Formula & Space group & Method & Remark & Energy of mixing from AuPS2 and AuPSe2 in the Cm structure [meV/atom] \\
\hline
ordered AuPSe$_{0.5}$S$_{1.5}$ & P1 & DFT (LDA) & doubtful: it includes the strain energy of another functional's geometry & 10.84 \\